Simulation summary

bare Rh(111), ordered monolayer of the carboxylic acid C12H24O3 (R-COOH → RCOO* + ½ H2, R = 11-hydroxyundecyl), 4.6 molecules per nm², 2 per cell by optB88-vdW on rev-vdW-DF2 geometries (remark: not checked against measurements) → reaction energy per molecule relative to the uncoated surface and gas-phase molecules (negative = favorable) -2.26 eV
clean TiC(100), ordered monolayer of the thiol C10H5F17S (R-SH → RS* + ½ H2, R = 1H,1H,2H,2H-perfluorodecyl), molecules packed at 3.57 per nm², 2 to a cell by BEEF-vdW on rev-vdW-DF2 geometries (remark: not checked against measurements) → reaction energy per molecule relative to the uncoated surface and gas-phase molecules (negative = favorable) -1.34 eV, surface work function prior to functionalisation 4.63 eV
bare Au(111) substrate, ordered monolayer of the phosphonic acid C2H7O3P (R-PO(OH)2 → RPO3H* + ½ H2, R = ethyl), molecules packed at 4.58 per nm², 1 to a cell by r2SCAN+rVV10 on rev-vdW-DF2 geometries (remark: not checked against measurements; without the herringbone reconstruction) → reaction energy per molecule relative to the uncoated surface and gas-phase molecules (negative = favorable) -0.69 eV, surface work function prior to functionalisation 5.25 eV
bare Ni(111), ordered monolayer of the phosphonic acid C6H7O3P (R-PO(OH)2 → RPO3H* + ½ H2, R = phenyl), 3.21 molecules per nm², 1 per cell by rev-vdW-DF2 (remark: not checked against measurements) → reaction energy per molecule relative to the uncoated surface and gas-phase molecules (negative = favorable) -1.73 eV, area-normalized reaction energy with respect to the uncoated substrate and the vapor (negative values favorable) -5.5 eV/nm², surface work function prior to functionalisation 5.37 eV
bare Ir(111) substrate, ordered monolayer of the phosphonic acid C11H26NO3P (R-PO(OH)2 → RPO3H* + ½ H2, R = 11-aminoundecyl), molecules packed at 3.93 per nm², 1 to a cell by rev-vdW-DF2 (remark: not checked against measurements; a thicker slab probably binds a little more strongly) → reaction energy per molecule relative to the uncoated surface and gas-phase molecules (negative = favorable) -2.24 eV, area-normalized reaction energy with respect to the uncoated substrate and the vapor (negative values favorable) -8.8 eV/nm²
bare Cu(110) substrate, ordered monolayer of the phosphonic acid C12H27O3P (R-PO(OH)2 → RPO3H* + ½ H2, R = dodecyl), molecules packed at 3.19 per nm², 2 to a cell by BEEF-vdW on rev-vdW-DF2 geometries (remark: not checked against measurements; a thicker slab binds a little more weakly) → reaction energy per molecule relative to the uncoated surface and gas-phase molecules (negative = favorable) -2.18 eV
bare TiN(100), ordered monolayer of the carboxylic acid C7HF5O2 (R-COOH → RCOO* + ½ H2, R = pentafluorophenyl), 3.74 molecules per nm², 2 per cell by rev-vdW-DF2 (remark: not checked against measurements) → reaction energy per molecule relative to the uncoated surface and gas-phase molecules (negative = favorable) -2.75 eV, area-normalized reaction energy with respect to the uncoated substrate and the vapor (negative values favorable) -10.3 eV/nm², surface work function prior to functionalisation 3.19 eV
bare Pt(111) substrate, ordered monolayer of the alkyne C6H10 (R-C≡CH → RCC* + ½ H2, R = butyl), molecules packed at 5 per nm², 1 to a cell by BEEF-vdW on rev-vdW-DF2 geometries (remark: not checked against measurements) → reaction energy per molecule relative to the uncoated surface and gas-phase molecules (negative = favorable) -0.80 eV, surface work function prior to functionalisation 5.92 eV